First-principles data

compound, space group, case, method, remark, result
PtAg3, No. 221, at 4 GPa, DFT (PBEsol), "doubtful: the k-mesh, or the interpolation on it, may be too coarse", density of electronic states g(E) within roughly 0.2 eV on either side of the Fermi level 0.300 states/eV per atom; mean Fermi velocity ⟨vF⟩ 8.126 10⁵ m/s
Mg7S2Te5, No. 160, -, MACE-MPA-0 (machine-learned potential), without LO-TO splitting, maximum zone-center phonon frequency (no LO-TO splitting) 356 1/cm
LaSH, No. 187, -, HSEsol, -, electron effective mass m* 0.33 m_e
Ba3Fe2CuO8, No. 47, -, optB88-vdW, -, magnetic moment per atom 0.53 μB/atom